DFT results

Within r2SCAN on r2SCAN+rVV10 geometries, an F atom (in ClF2; bonded to Cl) of reacted ClF3 (split into ClF2 (on Hf and O) and F (on Hf)) on surface-hydroxylated m-HfO<sub>2</sub>(001) (7.6 OH_br/nm²) (coverage 0.95 per nm²) (remark: other products may be lower; less sure, as electrons probably drifted into a level that the hole pulls down) is found to have an atoms-in-molecules (AIM) charge on F with the core vacancy present and its charge counted of 0.10 e and a ΔN<sub>Bader</sub> of the adsorbate (core-hole state minus ground state, overestimates charge transfer) of 0.41.
An F atom (in F2HN, which has no bond to the surface; bonded to N; one of 2 alike) of reacted NF3 (split into F2HN (with H from the slab, with no bond to the surface) and F (on Si)) on Si(110) surface with each outermost Si atom capped by one H atom (coverage 0.80 per nm²) was studied in r2SCAN on r2SCAN+rVV10 geometries (remark: other products may be lower; less sure, as electrons probably drifted into a level that the hole pulls down), where its atoms-in-molecules (AIM) charge on F with the core vacancy present and its charge counted equals 0.20 e and its ΔN<sub>Bader</sub> of the adsorbate (core-hole state minus ground state, overestimates charge transfer) equals 0.07.
Within r2SCAN on r2SCAN+rVV10 geometries, an F atom (in F3Si; bonded to Si; one of 2 alike) of reacted SiF4 (split into F3Si (on N and Si) and F (on Si)) on bare β-Si3N4(0001) (coverage 0.67 per nm²) (remark: the surface is metastable, as it has a lower form; other products may be lower) is found to have a Bader atomic charge q(F) in the electronic ground state of -0.82 e, an atoms-in-molecules (AIM) charge on F with the core vacancy present and its charge counted of -0.01 e, a ΔN<sub>Bader</sub> of the adsorbate (core-hole state minus ground state, overestimates charge transfer) of 0.18 and a spread of initial-state F 1s binding-energy shifts over like sites (maximum minus minimum) of 0.11 eV.
Within r2SCAN on r2SCAN+rVV10 geometries, an F atom (bonded to Ti, and to Ir of the surface; F-Ti 2.08 Å, F-surface Ir 2.06 Å) of intact adsorbed TiF4 on Ir(111), with a quarter layer of O in fcc hollows (2×2) (coverage 0.98 per nm²) (remark: partly dissociated, with a bond stretched by over 18%; a bond of the surface opens) is found to have a Bader atomic charge q(F) in the electronic ground state of -0.66 e, an atoms-in-molecules (AIM) charge on F with the core vacancy present and its charge counted of -0.02 e and a ΔN<sub>Bader</sub> of the adsorbate (core-hole state minus ground state, overestimates charge transfer) of 0.43.
An F atom (in F5Mo; bonded to Mo; F-Mo 1.85 Å) of reacted MoF6 (split into F5Mo (on O and Sn) and F (on Sn)) on pristine (110) facet of rutile-type SnO<sub>2</sub> (coverage 0.78 per nm²) was studied in r2SCAN on r2SCAN+rVV10 geometries (remark: other products may be lower), where its Bader atomic charge q(F) in the electronic ground state equals -0.54 e.
An F atom (in F2N; bonded to N; one of 2 alike) of reacted NF3 (split into F2N (on As) and F (on Ga and In)) on bare In<sub>0.5</sub>Ga<sub>0.5</sub>As(110) surface (coverage 0.69 per nm²) was studied in r2SCAN on r2SCAN+rVV10 geometries (remark: the alloy is an ordered stand-in; other products may be lower; less sure, as electrons probably drifted into a level that the hole pulls down), where its atoms-in-molecules (AIM) charge on F with the core vacancy present and its charge counted equals 0.16 e and its ΔN<sub>Bader</sub> of the adsorbate (core-hole state minus ground state, overestimates charge transfer) equals 0.48.
An F atom (bonded to 2 Zn of the surface) of the adsorbed product of the step WF6 → WF5* + F* on clean wz-ZnO(10-10) surface (coverage 0.75 per nm²) was studied in r2SCAN on r2SCAN+rVV10 geometries (remark: the product may have lower forms), where its Bader atomic charge q(F) in the electronic ground state equals -0.74 e, its atoms-in-molecules (AIM) charge on F with the core vacancy present and its charge counted equals -0.01 e and its ΔN<sub>Bader</sub> of the adsorbate (core-hole state minus ground state, overestimates charge transfer) equals 0.23.
Within r2SCAN on r2SCAN+rVV10 geometries, an F atom (bonded to C, and to Ti of the surface) of intact adsorbed CH3F on bare C54-TiSi2(001) (coverage 0.64 per nm²) (remark: the thin slab distorts; the surface is metastable, as it has a lower form) is found to have a Bader atomic charge q(F) in the electronic ground state of -0.70 e, an atoms-in-molecules (AIM) charge on F with the core vacancy present and its charge counted of -0.04 e and a ΔN<sub>Bader</sub> of the adsorbate (core-hole state minus ground state, overestimates charge transfer) of 0.53.